First-principles data

[r2SCAN+U] CeFeP₂O₈ (P3̄, No. 147): electron effective mass in the ab plane = 8.4 mₑ
[r2SCAN+rVV10] MnLuRbSe₃ (Cmcm, No. 63): conduction-band effective mass along c = 1.6 mₑ, me* along a = 2.4 mₑ, electron effective mass along [010] = 20 mₑ
[r2SCAN+rVV10] YErNa₂Te₄ (P2/m, No. 10): me* (3° from [100]) = 0.42 mₑ, electron effective mass along [010] = 0.43 mₑ, me* (3° from c*) = 0.67 mₑ
[r2SCAN+rVV10] BaO₂F₃ (P1̄, No. 2): conduction-band effective mass 4° off the ac-plane normal = 20 mₑ
[r2SCAN+rVV10] U₂YNa₃Se₆ (C2/m, No. 12): electron effective mass along [010] = 0.40 mₑ, electron effective mass m* along a direction tilted 8° from the reciprocal axis a* = 0.46 mₑ, electron mass 8° off the c-axis = 0.68 mₑ
[r2SCAN+U] nickel niobate (C2/m, No. 12): electron effective mass along [010] = 0.67 mₑ, electron mass 2° off the c-axis = 2.3 mₑ, electron effective mass m* along a direction tilted 2° from the reciprocal axis a* = 22 mₑ
[r2SCAN+U] WFeCa₂O₆ (P1, No. 1): electron mass 3° off the c-axis = 1.6 mₑ, me* (13° from [100]) = 7.0 mₑ, conduction-band effective mass 13° off the ac-plane normal = 18 mₑ
[r2SCAN+rVV10] ordered Cs₀.₅Li₀.₅CuCl₂ (I222, No. 23): me* along a = 0.52 mₑ, electron effective mass along [010] = 0.59 mₑ, conduction-band effective mass along c = 0.87 mₑ